Computed values

Calculations on a Si dangling bond (backed by three O) near the interface of nitrided SiO2 on Si0.75Ge0.25(110) strained to Si (6.1 Å into the amorphous SiO2 from interface 1, total charge 0, reaction: Si• + H2 → Si-H + H) with RPBE (remark: one path at one site in one model; the same calculation in HSE06 missed its lab check) yield an activation energy of the forward reaction of 0.55 eV, an E_a,rev of 0.02 eV and a reaction energy (negative = exothermic) of 0.53 eV.
With r2SCAN+rVV10, we obtain for a Si dangling bond (backed by three Si, a model of the Pb1 centre) near the interface of interface between SiO2 and Si(001) (0.6 Å into the Si from interface 2, total charge 0, reaction: Si-H + H′2 → Si-H′ + HH′) (remark: one path at one site in one model; the same calculation in HSE06 missed its lab check) an activation energy of the forward reaction of 2.50 eV, an E_a,rev of 2.69 eV and a reaction energy (negative = exothermic) of -0.19 eV.